Crystal; Symmetry; System; Functional; Remark; Result
bare CoSi2(111), ending in a Si-Co-Si trilayer; -; ordered monolayer of the amine C8H19N (R-NH2 → RNH2*, R = octyl), packing density 5.47 molecules/nm², 2 per supercell; optB88-vdW on rev-vdW-DF2 geometries; "this kind of calculation missed its lab check; such changes were mostly too negative; noisy by about 0.05 eV; not every molecule is bonded to the surface"; work function change upon coating -2.69 eV
N-vacancy–2H complex near the interface of a SiO2 overlayer on the polar GaN faces; -; 1.3 Å from the SiO2/Ga-face GaN(0001) interface (interface 1), on the GaN side; HISS; "one site in one model; a metastable level in HSE06; the passivant doesn't stay bonded at the defect; the defect moves or rebonds away from this site; includes a wider rearrangement of the stack; its depth differs with its charge; the same calculation in HSE06 missed its lab check"; "thermodynamic charge transition level ε(+5/+4) referenced to the GaN valence band maximum 1.76 eV; thermodynamic charge transition level ε(+4/+3) referenced to the GaN valence band maximum 1.64 eV; thermodynamic charge transition level ε(+3/+2) referenced to the GaN valence band maximum 2.12 eV; thermodynamic charge transition level ε(+2/+1) referenced to the GaN valence band maximum 1.31 eV"
zinc-blende GaAs; -; gallium–silicon complex (Ga_As–Si_As), charge 0, spin 1/2, about C1 symmetry, nucleus: Ga with 1 Ga at 2.39 Å and 3 As at 2.43 to 2.49 Å, 2.39 Å from the atom with the most spin; DD-PBE0 on HSE06 geometries; sensitive to the k-mesh; ∫(ρ↑ − ρ↓) dV over the atom's Voronoi cell 0.001 electrons
amorphous oxide of In and Ga in the atomic ratio 1:1; -; "In atom (bonded to 4 O; to 5 O without the defect; 2.33 Å from the defect) at an O vacancy (charge 0; the missing O was bonded to 3 In and 1 Ga; nearest metals Ga at 1.6 Å, In at 2.1 Å, In at 2.3 Å, In at 2.6 Å and In at 3.2 Å)"; DFT-r2SCAN; "such values missed their lab check, which had only other elements; a learned potential made the glass"; "¹¹⁵In NQCC (C_Q) 211 MHz; EFG asymmetry parameter η 0.51"
SiH(CH3)3* → Si(CH3)3* + H* on Ru(0001) with 3.1 Me-amd per nm²; -; 1.59 nm² cell, Me-amd: N,N'-dimethylacetamidinate; rev-vdW-DF2; "this method missed its lab check on clean surfaces' barriers; the barrier may be too high, as the path starts above the reactants' lowest state"; "energy barrier for the surface reaction from the adsorbed initial state 1.14 eV; transition-state energy referenced to the vapor-phase reactant 0.75 eV"
supported Bi_5 cluster on bare MgO(100); -; most stable 3D or vertical isomer; r2SCAN+rVV10; -; "shortest Bi-Bi distance in the cluster 3.00 angstrom; min. distance to a surface oxygen atom 2.99 angstrom; sum of the Bader charges of the cluster atoms -0.05 e; Hirshfeld net spin population N↑ − N↓ of the cluster 0.8 Bohr magnetons; cluster adhesion energy referenced to the unrelaxed gas-phase cluster in its supported shape (positive means bound) 1.05 eV"
H-doped Σ3 (111)[1-10] coherent twin grain boundary of fcc Ir; -; interstitial segregant, 3.12 atoms/nm² of boundary; LAK + Landauer transport; "the same calculation in r2SCAN missed its lab check on pure metals' clean boundaries; the solute hardly binds there; the solute's site lies off the boundary plane; may not be converged"; "increase in resistance-area product over the clean boundary 0.0153 fΩ m²; specific resistance 0.115 fΩ m²; average reflection probability R 17.6 %; Landauer conductance divided by cross-sectional area 1.532 ×10¹⁵ S/m²"
amorphous In-Ga-Zn-O (In:Ga:Zn = 2:1:2); -; In atom (bonded to 6 O at 2.06 to 2.56 Å), pristine, quenched model 7; r2SCAN with semicore states; "such values missed their lab check, which had only other elements; a learned potential made the glass"; ¹¹⁵In NQCC (C_Q) 252 MHz
HfZrO4; Pc, #7; silicon–vacancy complex (Si_Hf–Va_O), polar orthorhombic phase, Hf and Zr in alternate (001) planes, charge +1, spin 1/2, on the O site with 2 Hf and 2 Zr at a mean 2.19 Å, about C1 symmetry, nucleus: Hf with 6 O at 2.02 to 2.28 Å, with the most spin; DD-PBE0 on HSE06 geometries; this charge is never the stable one; ∫(ρ↑ − ρ↓) dV over the atom's Voronoi cell 0.270 electrons
clean monoclinic HfO2(001) surface; -; intact adsorbed trisilylamine, adsorbate coverage of 0.95 per nm²; r2SCAN on r2SCAN+rVV10 geometries; "the surface is metastable, as it has a lower form; at best metastable, as a reacted form is lower; a bond of the surface opens"; vacuum level with the adsorbate relative to that of the adsorbate-free surface -0.23 eV
exchange reaction Mo(CH2CHCH2)4(g) + Zn(C2H5)2(g) → Mo(CH2CHCH2)3(C2H5)(g) + Zn(CH2CHCH2)(C2H5)(g); -; -; ωB97X-D3(BJ); -; "interatomic distance R(Mo-C) of the newly created bond in the first product 2.15 angstrom; Mayer bond order of the first product's new molybdenum–carbon bond 0.99; Hirshfeld partial charge on the Mo atom of the first product 0.48 e; new Zn–C bond length in the second product 1.96 angstrom; Mayer's bond order for the new zinc-carbon bond in the second-listed product 1.02; Hirshfeld charge of the zinc atom in the second product 0.49 e"
(001)-oriented monoclinic HfO2 between (001)-oriented Ti3AlC electrodes; -; "O atom (bonded to 1 Ti at 1.99 Å and 2 Hf at 2.00 to 2.21 Å; 3.2 Å from the defect's centre; 1.9 Å into the monoclinic HfO2(001) from the electrode's outer plane) at C on O's site (1.5 Å outside the electrode's outer plane) in a stack"; PBEsol ΔSCF on r2SCAN geometries; "atoms' shifts narrowly missed their lab check; one small model of the interface; atoms move off their sites; the stack's own moments are left out; the oxide's binding energies are probably too high"; O 1s CEBE (zero at EF, scale calibrated to one measured line) 530.76 eV
a regular Si-Si bond with added Cl near the interface of Si4O5N2 on Si(001); -; 1.0 Å into the Si from interface 1; TASK; "one site in one model; the passivant doesn't stay bonded at the defect; the same calculation in HSE06 missed its lab check"; thermodynamic charge-state transition energy (+1/-1) from the top of the silicon valence band 0.18 eV
breaking of the Si-C bond by H2O attack on SiF3-CH3 (a molecular model of low-k organosilicate) in aqueous media; -; 1 extra explicit H2O, pure water with no added etchant, stepwise via adduct; r2SCAN-D4/SMD//B3LYP-D4; "this method missed its lab check; the change with temperature is unreliable"; "decadic logarithm of the Eyring–Polanyi rate per bond in s⁻¹ at 80 °C in neat water -9.7; decadic logarithm of the Eyring–Polanyi rate per bond in s⁻¹ at 160 °C in neat water -7.0"
Mo(CH3C(O)CHC(CH2)O)(acac) adsorbed on Mo(111); -; acac: acetylacetonate; optB88-vdW//rev-vdW-DF2; the same calculation in rev-vdW-DF2 missed its lab check; energy of formation from Mo(s), CH4(g), H2O(g) and H2(g) 5.08 eV
wurtzite GaN; P63mc; B on Ga's site next to Li on Ga's site, charge -1, C1 symmetry, local vibrational mode: the highest of 9; DFT-r2SCAN; may lie within the host's longitudinal optical band; ¹¹B→¹⁰B isotope shift of the harmonic frequency for the defect's B atom 19.2 cm^-1
amorphous oxide of In and Ga in the atomic ratio 3:1; -; O atom (bonded to 3 In at 2.07 to 2.14 Å) (the higher in coupling of 2 such), pristine, quenched model 5; r2SCAN with semicore states; "such values missed their lab check; a learned potential made the glass"; ¹⁷O quadrupole coupling constant (C_Q) 6.16 MHz
added Ir atom in a-Ta3N5; -; charge state +1, averaged over cells; DD-PBE0 on r2SCAN geometries; "not checked against measurements; a learned potential made the glass; a lower path may be missing"; overall barrier to travel 10 Å from the most stable position 2.48 eV
amorphous oxide of In and Ga in the atomic ratio 1:2; -; "O atom (bonded to 3 Ga; 3.01 Å from the defect) at interstitial H (charge +1; as a hydroxyl; nearest metals Ga at 2.5 Å, Ga at 2.7 Å, Ga at 2.7 Å, In at 2.7 Å and Ga at 3.3 Å)"; HSE06 on r2SCAN geometries; "such values missed their lab check; a learned potential made the glass"; ¹⁷O quadrupole coupling constant (C_Q) 4.71 MHz
monoclinic ZrO2; P21/c; Sr on Zr's site, charge -1, spin 1/2, about C1 symmetry, nucleus: Zr with 7 O at 2.03 to 2.44 Å, 2.04 Å from the atom with the most spin; DD-PBE0 on HSE06 geometries; this charge is never the stable one; "CQ(⁹¹Zr) 28.7 MHz; ∫(ρ↑ − ρ↓) dV over the atom's Voronoi cell -0.017 electrons"
α-cristobalite SiO2(101) with a surface F concentration of 4.9 × 10¹⁴ atoms/cm²; -; "etch step (*O)SiF3 + ClF3(g) → *OClF2 + SiF4(g) (ClF3 breaking the last Si-O back bond; once the site has reacted with 2 HF), cell area 1.63 nm²"; rev-vdW-DF2//r2SCAN+rVV10; "r2SCAN+rVV10 missed its lab check on barriers; a higher saddle may lie on the way; a lower path may exist; other bonds change too; the saddle may be that of another motion"; "energy barrier from the adsorbed reactants to the transition state 1.03 eV; saddle-point energy relative to the separated-reactant asymptote 0.59 eV; Ea,rev (from adsorbed products) 1.01 eV; overall activation energy (maximum energy rise from any state to any later state, desorption included) 1.03 eV"
polar orthorhombic (Pca2_1) HfO2, La on 12.5% of cation sites, Si on 6.25% of cation sites, compensating O vacancies on 3.12% of O sites; -; fully relaxed, one Hf26La4Si2O62 special quasirandom structure (SQS), single-domain, x_1 along the long axis and x_3 along P, with P referenced to fluorite; r2SCAN+rVV10; not checked against measurements; "second-order elastic constant C44 45 GPa; second-order elastic constant C55 47 GPa; second-order elastic constant C66 87 GPa"
4H-SiC; P6_3mc, #186; magnesium–scandium complex (Mg_Si–Sc_Si), 4H polytype, charge +1, spin 2, on the hexagonal site of Si and the quasi-cubic site of Si, about Cs symmetry, nucleus: Sc with 5 C at 2.09 to 2.87 Å, part of the defect, 2.16 Å from the atom with the most spin; DFT-HSE06; the ground state is unsure; "∫(ρ↑ − ρ↓) dV over the atom's Voronoi cell 0.133 electrons; local s-channel spin population (PAW-sphere projection) 0.008 electrons; p contribution to the site's PAW-sphere spin magnetisation 0.038 electrons; d-orbital spin population in the atom's PAW sphere 0.121 electrons"
rhombohedral YOF; R-3m; Cr on Y's site; DFT-r2SCAN; -; "nearest-neighbour Cr–O distance, charge state 0 1.89 angstrom; off-center distance of the Cr dopant, charge state 0 0.43 angstrom; nearest-neighbour Cr–O distance, charge state -1 1.96 angstrom; off-center distance of the Cr dopant, charge state -1 0.78 angstrom; nearest-neighbour Cr–O distance, charge state -2 1.97 angstrom; off-center distance of the Cr dopant, charge state -2 0.94 angstrom"